{"compound": "ordered Ge₀.₁Si₀.₉", "space_group": "#44", "method": "r2SCAN", "vL (polycrystal) [km s⁻¹]": 8.367, "vt (polycrystal) [km s⁻¹]": 5.067, "θD^el [K]": 610.8}
{"compound": "LaY₃ intermetallic", "space_group": "#221", "method": "PBEsol", "vL (polycrystal) [km s⁻¹]": 3.503, "vt (polycrystal) [km s⁻¹]": 1.924, "θD^el [K]": 201.4}
{"compound": "TaNiSi4", "space_group": "R-3m", "method": "PBEsol", "vL (polycrystal) [km s⁻¹]": 6.243, "vt (polycrystal) [km s⁻¹]": 3.320, "θD^el [K]": 451.6}
{"compound": "Cu₇Ga intermetallic", "space_group": "#225", "method": "PBEsol", "vL (polycrystal) [km s⁻¹]": 5.150, "vt (polycrystal) [km s⁻¹]": 2.598, "θD^el [K]": 382.4}
{"compound": "MgZnCd2TeSe3", "space_group": "Cm", "method": "PBEsol", "vL (polycrystal) [km s⁻¹]": 3.745, "vt (polycrystal) [km s⁻¹]": 1.807, "θD^el [K]": 200.1}
{"compound": "Sr₂Zn₃Al intermetallic", "space_group": "#8", "method": "PBEsol", "vL (polycrystal) [km s⁻¹]": 3.913, "vt (polycrystal) [km s⁻¹]": 2.210, "θD^el [K]": 256.8}
{"compound": "lanthanum yttrium thallium selenide (LaY₂Tl₃Se₆)", "space_group": "#12", "method": "PBEsol", "vL (polycrystal) [km s⁻¹]": 3.331, "vt (polycrystal) [km s⁻¹]": 1.880, "θD^el [K]": 203.2}
{"compound": "yttrium zirconium titanium nitride (Y₃Zr₂TiN₆)", "space_group": "#12", "method": "PBEsol", "vL (polycrystal) [km s⁻¹]": 8.116, "vt (polycrystal) [km s⁻¹]": 4.907, "θD^el [K]": 697.2}
{"compound": "AgICl₆", "space_group": "#225", "method": "PBEsol", "vL (polycrystal) [km s⁻¹]": 3.962, "vt (polycrystal) [km s⁻¹]": 1.826, "θD^el [K]": 191.7}
{"compound": "Zr2TiMnAl3", "space_group": "P6mm", "method": "PBEsol", "vL (polycrystal) [km s⁻¹]": 6.253, "vt (polycrystal) [km s⁻¹]": 3.796, "θD^el [K]": 488.8}
{"compound": "ordered In₀.₅Ga₀.₂₅Al₀.₂₅P₀.₇₅Sb₀.₂₅", "space_group": "#8", "method": "PET-OMAD-S (machine-learned potential)", "vL (polycrystal) [km s⁻¹]": 4.782, "vt (polycrystal) [km s⁻¹]": 2.584, "θD^el [K]": 294.7}
{"compound": "RuPdCaSiGe", "space_group": "#20", "method": "rev-vdW-DF2", "vL (polycrystal) [km s⁻¹]": 5.390, "vt (polycrystal) [km s⁻¹]": 3.056, "θD^el [K]": 387.1}
{"compound": "VTl₃SeS₃", "space_group": "#160", "method": "PBEsol", "vL (polycrystal) [km s⁻¹]": 2.465, "vt (polycrystal) [km s⁻¹]": 1.173, "θD^el [K]": 132.1}
{"compound": "strontium yttrium iron oxide (Sr₂YFeO₆)", "space_group": "#225", "method": "MACE-MPA-0 (machine-learned potential)", "remark": "not the ground state", "vL (polycrystal) [km s⁻¹]": 6.117, "vt (polycrystal) [km s⁻¹]": 3.306, "θD^el [K]": 460.1}
{"compound": "InAlGa₄As₂Sb₄", "space_group": "#5", "method": "PBEsol", "vL (polycrystal) [km s⁻¹]": 4.214, "vt (polycrystal) [km s⁻¹]": 2.385, "θD^el [K]": 261.6}
{"compound": "Ba₄Ca₄Ga₃Sn intermetallic", "space_group": "#1", "method": "PBEsol", "vL (polycrystal) [km s⁻¹]": 3.043, "vt (polycrystal) [km s⁻¹]": 1.745, "θD^el [K]": 177.1}